DFT results

Formula; Symmetry; System; Method; Remark; Result
RuCu; -; slab cut parallel to the (11-20) plane, t ≈ 8 Å, outermost Ru atoms replaced with Mn; DFT (r2SCAN); doubtful; "density of states N(E) averaged over approximately E_F ± 0.2 eV 0.777 states/eV per atom; spin polarization near the Fermi level 26.71 %; maximum atom-resolved spin moment 4.113 Bohr magnetons"
ordered Sr0.75Ca0.25Al2; P3m1; neutral N interstitial (N_i), 36-atom supercell; DFT (r2SCAN); -; density of states N(E) averaged over approximately E_F ± 0.4 eV 0.432 states/eV per atom
MgAu2AgAl2; P-3m1; -; EAM (force field); without LO-TO splitting; highest-frequency Γ mode without LO–TO splitting 287 cm^-1
UCo5Si3; P4/mmm; -; DFT-PBEsol; -; maximum atom-resolved spin moment 1.389 Bohr magnetons
TaW2; I4/mmm; neutral missing W atom (v_W), in the tungsten-rich limit, using a cell of 27 atoms; optB88-vdW; doubtful: it includes the strain energy of another functional's geometry; defect formation energy 3.8 eV
ordered Mo2As2.5P0.5; Cm; -; PET-MAD-S 1.6 (machine-learned potential); -; bulk modulus 122 GPa
YSI; -; isolated sheet; hybrid DFT (HSE06); -; "calculated maximum gap around the Fermi energy 3.810 eV; calculated HOMO-LUMO gap 3.810 eV"
SrPbBaBN3; I4/mmm; -; MN15; -; calculated bandgap energy 2.3 eV
Ta3CuAu2Zn6; Cmmm; -; DFT-PBEsol; -; "aggregate compressional wave velocity V_P 4.260 km s⁻¹; S-wave velocity of the polycrystalline material 2.121 km s⁻¹; elastic Debye temperature θ_D 287.6 K"
Sc4ZrAg; P4/mmm; -; hybrid DFT (HSE06); -; calculated bandgap energy 0.0 eV
Sr3CoRuO6; R-3c; Fe-on-Ru substitution (Fe_Ru), sublattice concentration 1/4; DFT (r2SCAN); -; energy of substitution -0.8 eV
theta-Al2Cu; I4/mcm; Zr substituting for Al, 3.12% Zr; DFT-PBEsol; -; density of states N(E) averaged over approximately E_F ± 0.4 eV 0.295 states/eV per atom
Ag4Cu; -; (001) film, about 11 Å thick ({103} on the underlying tetragonal axes); DFT-PBEsol; -; density of states N(E) averaged over approximately E_F ± 0.2 eV 0.301 states/eV per atom
Hf2TiSSe5; P3m1; Cl-on-S substitution (Cl_S), sublattice concentration 1/4; r2SCAN+D3(BJ); -; "a-axis lattice constant 3.661 Å; lattice constant c 18.32 Å; average of the 3 shortest interatomic distances from the doping site 2.659 Å; relative change in mean atomic volume -0.188 %"
MgAl2SnAs4; I-42m; -; hybrid DFT (HSE06); -; bulk modulus 65 GPa
Ag2CrO2; -; slab cut parallel to the (10-10) plane, t ≈ 10 Å, outermost Ag atoms replaced with Na; DFT (r2SCAN); -; "density of states N(E) averaged over approximately E_F ± 0.2 eV 0.284 states/eV per atom; spin polarization near the Fermi level 75.71 %; maximum atom-resolved spin moment 2.527 Bohr magnetons"
SrCu (11-20) surface; R-3m; 8.5 Å thick; DFT (r2SCAN); -; surface energy 0.7 J/m²
KAuTe2; P4/mbm; -; SCAN+rVV10; doubtful; reciprocal of the direction-averaged inverse hole effective mass 1.202 m0
Ru3Rh2CoAl6; Immm; (001) surface, 12.5 Å film; N12; -; density of states N(E) averaged over approximately E_F ± 0.2 eV 0.477 states/eV per atom
TiCoAl2; P4/mmm; neutral missing Al atom (v_Al), 32-atom supercell; DFT-PBEsol; -; density of states N(E) averaged over approximately E_F ± 0.4 eV 0.831 states/eV per atom
Mg2CdZn2S5; I-4m2; -; DFT-PBEsol; -; frequency of the lowest Γ-point optical mode (negative values denote imaginary frequencies) 45.66 cm^-1
Pt2S2SeTe; Cm; neutral missing Se atom (v_Se) (site 1 of 2), 36-atom supercell; r2SCAN+D3(BJ); -; "average outward displacement of the defect's nearest neighbors 0.007 Å; maximum host-atom displacement 0.063 Å"
TaNbCu3Al3; P4mm; neutral Al on the Nb site (Al_Nb), 32-atom supercell; vdW-DF2; -; density of states N(E) averaged over approximately E_F ± 0.4 eV 0.545 states/eV per atom
famatinite Cu3SbS4; I-42m; In substituting for Sb, 1 in 4; DFT (LDA); -; density of states N(E) averaged over approximately E_F ± 0.4 eV 0.406 states/eV per atom
Mg3BeGe4P8; C2; -; DFT-PBEsol; -; formation energy -0.2 eV/atom
Ti6CBi2; I4/mmm; -; DFT-PBEsol; -; "a-axis lattice constant 5.949 Å; lattice constant c 8.330 Å; crystal density 8.081 g/cm^3; mean NN distance 2.317 Å; minimum nearest-neighbour distance 2.132 Å"
Zr5N2; P-1; neutral missing Zr atom (v_Zr) (site 1 of 3), 28-atom supercell; DFT-PBEsol; -; density of states N(E) averaged over approximately E_F ± 0.4 eV 0.792 states/eV per atom
Ta2Nb2Ru; C2/m; -; MACE-MPA-0 (machine-learned potential); -; volume 17 Å3/atom
Ba2SeH2 (10-11) surface; P-3m1; 10.4 Å thick; HISS; -; calculated bandgap energy 3.0 eV
half-Heusler ScRhTe; -; Ru-on-Rh substitution (Ru_Rh), sublattice concentration 1/8; DFT (r2SCAN); -; "a-axis lattice constant 6.276 Å; average of the 8 shortest interatomic distances from the doping site 2.700 Å; relative change in mean atomic volume 0.003 %"
YAl (1 1 0) surface; Pm-3m; 5.0 Å thick; vdW-DF3-opt1; doubtful: it includes the strain energy of another functional's geometry; surface energy 1.3 J/m²
PtGeTe; P213; (001) surface, 6.3 Å film; DFT (r2SCAN); -; calculated bandgap energy 0.0 eV